Simulation summary

1. the gas-phase dissociative ionization e⁻ + HfCpF2 → HfCpF⁺ + F + 2 e⁻: B2GP-PLYP-D3(BJ)//ωB97X-D3(BJ) (remark: not checked against measurements) 0 K thermochemical threshold energy 13.23 eV
2. BH₂Cl_ads on molybdenum (321): RPBE//rev-vdW-DF2 (remark: the same calculation in rev-vdW-DF2 missed its lab check on binding energies; some starts fell apart, so it may be short-lived) harmonic Gibbs free energy of adsorption at 10 Pa and 200 °C -0.73 eV, harmonic Gibbs free energy of adsorption at 10 Pa and 300 °C -0.47 eV, harmonic Gibbs free energy of adsorption at 10 Pa and 400 °C -0.21 eV
3. vacuum-separated Hf₀.₅Zr₀.₅O₂ (111) slab containing 3 cation planes and constructed from the non-centrosymmetric orthorhombic structure (space group Pca2_1), clean slab, c as the polar axis, Hf layers alternating with Zr layers: r2SCAN+rVV10 (remark: this method missed its lab check) interlayer relaxation between cation layers 1 and 2 relative to the bulk (numbered from the positive polar surface) -1.0 %, interlayer relaxation between cation layers 2 and 3 relative to the bulk (numbered from the positive polar surface) 0.1 %
4. SiO₂/Al₀.₂₅Ga₀.₇₅N stack with interfaces on the polar Al₀.₂₅Ga₀.₇₅N faces, model's 2 N atoms bonded to three Ga and one H in the Al0.25Ga0.75N in a stack: PBEsol on HSE06 geometries (remark: atoms' shifts narrowly missed their lab check; one small model of the interface) mean N 1s chemical shift (initial state) from the average binding energy in the bulk-like Al₀.₂₅Ga₀.₇₅N region 0.15 eV, minimum initial-state N 1s core-level shift relative to the mean line inside the Al₀.₂₅Ga₀.₇₅N 0.08 eV, maximum N 1s BE shift in the initial-state approximation, referenced to the mean BE inside the Al₀.₂₅Ga₀.₇₅N 0.21 eV
5. amorphous InGaZnO4 of low density (5.53 g/cm³), O atom (bonded to 1 Ga and 2 Zn; 3.46 Å from the defect) at interstitial H (charge +1; as a hydroxyl; nearest metals Ga at 2.4 Å, Ga at 2.6 Å, Zn at 2.6 Å, Zn at 2.9 Å and Ga at 3.0 Å): HSE06 on r2SCAN geometries (remark: such values missed their lab check; a learned potential made the glass) C_Q(¹⁷O) 3.52 MHz
6. clean Pt(111), one impact of a neutral 6.8 eV Xe atom, incident axis tilted 45° from the surface normal, two top-layer Pt atoms 1.84 and 1.91 Å off axis, slab T = 0 K, at the time step of largest force on the projectile: r²SCAN (remark: not checked against measurements; one trajectory, not a mean) potential energy U, with U = 0 for the slab at rest and the projectile infinitely far away 2.10 eV
7. gaseous CuCp(thf), name: (cyclopentadienyl)(tetrahydrofuran)copper: B2GP-PLYP-D3(BJ)//ωB97X-D3(BJ) (remark: not checked against measurements; the double hybrid and the other functionals disagree) adiabatic ionisation potential (AIP) 7.13 eV
8. gaseous Al(C2H5)3, partial pressure 10 Pa in 100 Pa of N₂: ωB97M(2)//PBE0-D3(BJ) (remark: not checked against measurements) log10 of the equilibrium monomer fraction at 100 °C, per formula unit 0.0, log10 of the equilibrium monomer fraction at 200 °C, per formula unit 0.0, log10 of the equilibrium monomer fraction at 300 °C, per formula unit 0.0, log10 of the equilibrium monomer fraction at 400 °C, per formula unit 0.0
9. isolated neutral He–Li diatomic system, lowest electronic state found, head-on collision, vs. center-of-mass energy: scalar-relativistic PBE0 (remark: not checked against measurements) distance of closest approach at 1 eV 1.290 Å, distance of closest approach at 3 eV 1.026 Å, distance of closest approach at 10 eV 0.769 Å, distance of closest approach at 30 eV 0.540 Å, distance of closest approach at 100 eV 0.3027 Å, distance of closest approach at 300 eV 0.1511 Å
10. TiN(001)/a-ZrO₂/TiN(001) stack with 5.2 extra O atoms per nm², Zr atom (bonded to 7 O at 2.07 to 2.32 Å; 3.7 Å into the amorphous ZrO2 from the electrode's outer plane) in a stack: PBEsol ΔSCF on r2SCAN geometries (remark: atoms' shifts narrowly missed their lab check; one small model of the interface; the shift's zero is unsure by a few tenths of an eV) Zr 3d CLS vs. mean BE in a-ZrO₂ at 3–5.5 Å from the metal -0.04 eV, initial-state Zr 3d binding-energy shift, referenced to the average in the a-ZrO₂ at 3–5.5 Å from the metal 0.03 eV, Zr 3d final-state shift vs. the mean BE in a-ZrO₂ at 3–5.5 Å from the metal -0.07 eV
11. fcc Cu(111) / one sheet of h-BN / fcc Cu(111) junction, listed from the bottom up, strained by up to 0.3%, close-packed rows parallel, the two leads twinned, taking the sheet's zigzag rows: r2SCAN+rVV10 (remark: an idealized interface) interlayer spacing (between the h-BN and the upper Cu) 3.00 Å, shortest B-Cu distance (between the h-BN and the upper Cu) 3.33 Å, shortest N-Cu distance (between the h-BN and the upper Cu) 3.00 Å
12. the Σ13 (001) twist grain boundary in fcc Rh: PBEsol + Landauer transport (remark: the same calculation in r2SCAN missed its lab check) resistance-area product 0.410 fΩ m², average electron reflection coefficient 49.2 %, area-normalized Landauer conductance 1.200 ×10¹⁵ S/m²